{"formula": "lanthanum palladium copper antimonide (La2PdCuSb4)", "sg": "No. 115", "case": "-1.5% biaxial strain in the (001) plane", "xc": "DFT (PBEsol)", "density of states within about 0.2 eV of the Fermi energy [states/eV per atom]": 0.455, "energy difference ΔE with respect to the unstrained lattice [meV/atom]": 3.300, "average in-plane normal stress (+ tensile, − compressive) [GPa]": -1.501}
{"formula": "Ti4GaC2Bi", "sg": "P-6m2", "case": "+1.5% uniaxial strain along [0001], other dimensions held", "xc": "RPBE", "density of states within about 0.2 eV of the Fermi energy [states/eV per atom]": 0.503, "energy difference ΔE with respect to the unstrained lattice [meV/atom]": 1.372, "uniaxial stress σ (positive in tension) [GPa]": 2.791}
{"formula": "intermetallic Hf2Zr3Al", "sg": "No. 155", "xc": "WC", "density of states within about 0.2 eV of the Fermi energy [states/eV per atom]": 0.894}
{"formula": "tantalum tungsten carbide (TaW4C5)", "sg": "No. 187", "case": "+1.5% biaxial strain in the (0001) plane", "xc": "DFT (PBE)", "density of states within about 0.2 eV of the Fermi energy [states/eV per atom]": 0.262}
{"formula": "Ti2HfMoC4", "sg": "C2/m", "case": "+2.4% uniaxial strain along [010]", "xc": "DFT-LDA", "density of states within about 0.2 eV of the Fermi energy [states/eV per atom]": 0.331, "energy difference ΔE with respect to the unstrained lattice [meV/atom]": 8.780, "uniaxial stress σ (positive in tension) [GPa]": 11.30}
{"formula": "ReTiS2Te2", "sg": "No. 187", "case": "at 1 GPa", "xc": "rev-vdW-DF2", "density of states within about 0.2 eV of the Fermi energy [states/eV per atom]": 0.918}
{"formula": "thorium copper silicide (ThCu2Si2)", "sg": "No. 139", "xc": "DFT (PBEsol)", "density of states within about 0.2 eV of the Fermi energy [states/eV per atom]": 0.286}
{"formula": "Ni2In-type InCu2", "case": "on the lattice of Ni2In", "xc": "PW91", "density of states within about 0.2 eV of the Fermi energy [states/eV per atom]": 0.179}
{"formula": "cubic Laves phase Rh2Ca", "case": "at 2.5 GPa", "xc": "DFT (PBE)", "density of states within about 0.2 eV of the Fermi energy [states/eV per atom]": 1.065}
{"formula": "intermetallic FeCoNi2", "sg": "No. 8", "case": "+2% biaxial strain in the (001) plane", "xc": "DFT-LDA", "remark": "doubtful", "density of states within about 0.2 eV of the Fermi energy [states/eV per atom]": 1.075, "⟨v_F⟩ [10⁵ m/s]": 2.498, "near-E_F spin polarization [%]": -59.69, "largest single-site spin moment (m_max) [μ_B]": 2.400, "energy difference ΔE with respect to the unstrained lattice [meV/atom]": 9.092}
{"formula": "intermetallic TaW", "sg": "No. 65", "case": "-3.6% biaxial strain in the (100) plane", "xc": "r2SCAN meta-GGA", "density of states within about 0.2 eV of the Fermi energy [states/eV per atom]": 0.623, "⟨v_F⟩ [10⁵ m/s]": 7.281}
{"formula": "intermetallic V2CoAu", "sg": "No. 123", "xc": "DFT (PBEsol)", "density of states within about 0.2 eV of the Fermi energy [states/eV per atom]": 1.413, "⟨v_F⟩ [10⁵ m/s]": 2.382}
{"formula": "intermetallic FePtNi2", "sg": "No. 47", "case": "-0.8% biaxial strain in the (001) plane", "xc": "WC", "density of states within about 0.2 eV of the Fermi energy [states/eV per atom]": 1.026, "⟨v_F⟩ [10⁵ m/s]": 2.784, "near-E_F spin polarization [%]": -51.06, "largest single-site spin moment (m_max) [μ_B]": 2.777}
{"formula": "Sn4C3Ge", "sg": "No. 160", "xc": "WC", "density of states within about 0.2 eV of the Fermi energy [states/eV per atom]": 0.224}
{"formula": "intermetallic FePd", "sg": "No. 166", "xc": "DFT (PBE)", "density of states within about 0.2 eV of the Fermi energy [states/eV per atom]": 0.920, "⟨v_F⟩ [10⁵ m/s]": 3.674, "near-E_F spin polarization [%]": -69.31, "largest single-site spin moment (m_max) [μ_B]": 2.913, "expt.": "FePd (CuAuI type, P4/mmm): ordered moment 2.85 μB (for Fe)"}
{"formula": "PdNi3GeSi3", "sg": "Pm", "xc": "SCAN", "density of states within about 0.2 eV of the Fermi energy [states/eV per atom]": 0.287}